[rev-vdW-DF2 on r²SCAN+rVV10 geometries] vitreous ZrSiO₄, reaction Si-O + H2 → Si-H + H-O of one molecule with one Si-O bond, scission of a representative 1.64 Å bond, with 4 O around the attacked silicon and 2 Si subtending 120° at the leaving oxygen (remark: the same calculation in r2SCAN+rVV10 missed its lab check on reaction energies; a learned potential made the glass; other bonds change too; the search is unsure in glasses with a metal): reaction energy ΔE referenced to the isolated molecule and the bare glass, negative if favorable = 1.82 eV
[ωB97M(2) with measured sublimation enthalpies] reaction 1/3 [CuI]3(g) + 1/2 H2(g) → Cu(s) + HI(g) (remark: the same calculation in ωB97M-V missed its lab check): reaction enthalpy ΔH at T = 298 K = 0.54 eV
[r²SCAN+rVV10] vitreous Al₃O₃N, reaction Al-N + H2 → Al-H + H-N of one molecule with one Al-N bond, reacted structure, one 1.89 Å bond chosen as representative, attacked Al (1 O, 3 N), leaving N (4 Al, at 82°, 88° and 114° to the bond) (remark: a learned potential made the glass; other bonds change too; the attacked bond doesn't fully break): distance between the attacked Al and the leaving N = 1.94 angstrom, d(Al–H) between the attacked atom and the attacking atom from the molecule = 1.98 angstrom, r(attacking H···transferred H) = 2.46 angstrom, d(N_leaving–H_transferred) = 1.02 angstrom
[LAK on r²SCAN+rVV10 geometries] MoSe₂ (2H polytype, P63/mmc) containing 6.7×10²⁰ Fe atoms per cm³ on 4.17% of its Mo lattice sites, bulk, neutral dopants in a periodic supercell, pristine r2SCAN+rVV10 lattice constants, C2v site symmetry, SOC neglected (remark: not checked against measurements; another form is close in energy, and other methods may prefer it): Fe d-band center (minority spin, in the conduction band) relative to the valence band maximum = 1.23 eV, bottom of the minority-spin Fe d level in the conduction band above the valence band edge = 0.75 eV, top of the minority-spin Fe d level in the conduction band above the valence band edge = 1.91 eV, filling of the minority-spin CB level with Fe d character = 0.0 %, share on Fe of the minority-spin Fe d level in the conduction band = 44 %
[transition-state theory on PBEsol with r²SCAN+rVV10's prefactor] single adsorbed Ru atom on Ru(0001) with I coadsorbed at 0.25 ML (remark: not checked against measurements; functionals disagree on its spin; the added element's arrangement is assumed): k_hop per path along the easiest direction (T = 25 °C) = 160000 s⁻¹, k_hop per path along the easiest direction (T = 100 °C) = 4.6e+06 s⁻¹, k_hop per path along the easiest direction (T = 250 °C) = 2e+08 s⁻¹, k_hop per path along the easiest direction (T = 400 °C) = 1.7e+09 s⁻¹
[DD-r²SCAN] monoclinic ZrO₂ (space group P2₁/c, #14), (Sc_Zr–Si_Zr) defect complex, ground-state configuration in each charge state (remark: not checked against measurements): defect relaxation volume in charge state -1 at EF = E_VBM = 3.4 Å³, relaxation volume ΔV_rel of the -1 charge state, Fermi energy at the conduction band edge = 3.1 Å³, strain derivative of the defect formation energy, dE_f/dε, for biaxial tension in the (001) plane, q = -1, EF at the VBM = 137 meV/%, dE_f/dε (uniaxial stress ∥ [100], tensile ε > 0, q = -1, EF = E_VBM) = -23 meV/%
[r²SCAN with semicore states] non-crystalline Ga-Zn oxide of metal composition Ga:Zn = 1:2, Zn atom (bonded to 4 O at 1.94 to 2.05 Å), non-defective cell, melt-quench realization 6 (remark: such values missed their lab check; a learned potential made the glass): electric quadrupole interaction constant C_Q(⁶⁷Zn) = 20.2 MHz
[PBEsol on HSE06 geometries] wurtzite GaN, (Sc_Ga–V_N) defect complex, charge -1, spin 1, about Cs symmetry, nucleus: Sc with 3 N at 2.11 to 2.13 Å, part of the defect and with the most spin (remark: not checked against measurements; the ground state is unsure; the sign means little, as η is near 1): ⁴⁵Sc quadrupolar coupling constant CQ = -9.10 MHz